Simulation summary

* chalcopyrite MgGeP2, W-for-Mg substitution (W_Mg), 25% W doping: r2SCAN meta-GGA calculated highest occupied to lowest unoccupied eigenvalue gap 0.000 eV
* strontium lanthanum silicide SrLaSi4 in I-4m2, No. 119, (100) face, film 8.7 angstroms in thickness: r2SCAN meta-GGA near-Fermi-level density of states (DOS, window half-width ≈ 0.2 eV) 0.446 states/eV per atom
* Hf-Zn-In compound Hf3Zn2In in P4/mmm, No. 123, (101) face, film 11.7 angstroms in thickness: r2SCAN meta-GGA avg. NN distance rNN 2.856 Å, slab thickness between the outermost nuclei 10.52 Å, closest atom–atom distance 2.770 Å
* Sc2O2ClBr in Pmm2, sheet, 2 layers: HISS (remark: doubtful) ionization energy 8.68 eV
* tantalum molybdenum arsenide TaMoAs4 in P2/m, No. 10: HSE06 hybrid DFT calculated bandgap 0.00 eV
* Rh-Co compound Rh2Co in P-3m1, No. 164: HSE06 hybrid DFT calculated bandgap 0.00 eV
* W-Ag compound WAg in Cmme, No. 67, (100) face, film 7.9 angstroms in thickness: v2-sregTM work function Φ 4.09 eV
* nickel aluminum phosphide NiAlP in F-43m, No. 216, (110) face, film 7.7 angstroms in thickness: HSE06 hybrid DFT work function Φ 4.35 eV